Computed values

Q: What does r2SCAN+D4 give for (SO2)(SOF2) (space group P1)?
A: The theoretical density is 2.07 g/cc.

Task: estimate the PBE result for KMn2S2 (space group I4/mmm, tetragonal).
Answer: theoretical density 3.56 g/cc, E_compound − E_competing phases 84 meV per atom, E_coh 3.73 eV atom⁻¹ and DOS at E_F 0.12 per eV per atom

Q: What does r2SCAN+rVV10 give for BeB2 (beryllium diboride) (space group Cmcm, orthorhombic)?
A: The theoretical density is 2.21 g/cc, the E_coh is 5.60 eV atom⁻¹ and the DOS at E_F is 0.077 per eV per atom.
As measured, BeB2 (hexagonal, P6/mmm) has a density of 2.42 g/cm³ (theoretical density).

Q: What does r2SCAN+rVV10 give for Ta2CN2 (space group R-3m)?
A: The theoretical density is 10.67 g/cc and the E_coh is 7.60 eV atom⁻¹.

Q: What does r2SCAN give for CuMn2Cr2O8 (space group Imm2, orthorhombic)?
A: The theoretical density is 4.87 g/cc, the E_compound − E_competing phases is 42 meV per atom and the E_coh is 5.02 eV atom⁻¹.

Task: estimate the r2SCAN+U result for Na3Co2O5 (space group P-1).
Answer: theoretical density 4.50 g/cc

Q: What does r2SCAN give for Mg2TeO5 (space group C2/c, monoclinic)?
A: The theoretical density is 4.80 g/cc, the E_compound − E_competing phases is 10 meV per atom and the E_coh is 4.60 eV atom⁻¹.

Task: estimate the r2SCAN result for SrEuCrNbO6 (space group F-43m, cubic).
Answer: theoretical density 6.54 g/cc, E_compound − E_competing phases 10 meV per atom, E_coh 6.16 eV atom⁻¹ and DOS at E_F 0.08 per eV per atom

Task: estimate the r2SCAN result for RhVO4 (rhodium vanadate) (space group C2/m, monoclinic).
Answer: theoretical density 5.90 g/cc, E_coh 5.39 eV atom⁻¹ and DOS at E_F 0.289 per eV per atom

Task: estimate the PBE result for B2 HoAu.
Answer: theoretical density 13.07 g/cc, E_compound − E_competing phases 24 meV per atom and DOS at E_F 0.50 per eV per atom

Task: estimate the r2SCAN+U result for Sr8Ni8O23 (space group P6_3/mmc, hexagonal).
Answer: theoretical density 5.37 g/cc and E_compound − E_competing phases 70 meV per atom

Task: estimate the r2SCAN result for PaNiIn (space group F-43m, cubic).
Answer: theoretical density 10.31 g/cc, E_compound − E_competing phases 49 meV per atom and E_coh 4.79 eV atom⁻¹

Task: estimate the r2SCAN result for LaMg2FeH8 (space group P-3m1, trigonal).
Answer: theoretical density 3.81 g/cc, E_compound − E_competing phases 24 meV per atom, E_coh 2.96 eV atom⁻¹ and DOS at E_F 0.22 per eV per atom

Q: What does r2SCAN give for LaTiSbO6 (space group P312, trigonal)?
A: The theoretical density is 5.47 g/cc, the E_compound − E_competing phases is 7 meV per atom and the E_coh is 5.96 eV atom⁻¹.

Q: What does r2SCAN+U give for Ac2AlTiO6 (space group C2/m)?
A: The theoretical density is 8.43 g/cc and the E_compound − E_competing phases is 6 meV per atom.

Task: estimate the r2SCAN result for Mg(ClO4)(O2) (space group F222, orthorhombic).
Answer: theoretical density 2.80 g/cc, E_compound − E_competing phases 243 meV per atom and E_coh 3.06 eV atom⁻¹

Q: What does r2SCAN+U give for Cs3Co2Fe3O10 (space group I-42d, tetragonal)?
A: The theoretical density is 3.95 g/cc and the E_compound − E_competing phases is 40 meV per atom.

Task: estimate the r2SCAN+rVV10 result for SbAs2Se3Cl3 (space group P31m, trigonal).
Answer: theoretical density 3.74 g/cc, E_compound − E_competing phases 49 meV per atom and E_coh 2.84 eV atom⁻¹

Task: estimate the r2SCAN result for ordered Rb1.5Li0.5PdO2 (space group P2/m, monoclinic).
Answer: theoretical density 4.65 g/cc, E_compound − E_competing phases 114 meV per atom and E_coh 3.45 eV atom⁻¹

Task: estimate the r2SCAN+rVV10 result for FeRhO3 (space group R-3, rhombohedral).
Answer: theoretical density 6.68 g/cc and E_coh 5.15 eV atom⁻¹

Task: estimate the r2SCAN result for Li2AuSn (space group F-43m).
Answer: theoretical density 8.05 g/cc, E_compound − E_competing phases -56 meV per atom, E_coh 3.01 eV atom⁻¹ and DOS at E_F 0.24 per eV per atom

Task: estimate the PBE result for Ti2SF (space group P6_3/mmc, hexagonal).
Answer: theoretical density 4.42 g/cc, E_compound − E_competing phases 527 meV per atom, E_coh 5.08 eV atom⁻¹ and DOS at E_F 0.79 per eV per atom

Task: estimate the r2SCAN result for Bi4Si3O12 (bismuth orthosilicate) (space group P-43m, cubic) (ISPIN = 1).
Answer: theoretical density 3.61 g/cc and E_coh 4.89 eV atom⁻¹
Experimentally, Bi4Si3O12 (eulytite, I-43d) has a density of 6.6 g/cm³ (298 K).

Task: estimate the r2SCAN+U result for Cs2NiRhO6 (space group C2/c, monoclinic).
Answer: theoretical density 4.75 g/cc and E_compound − E_competing phases 62 meV per atom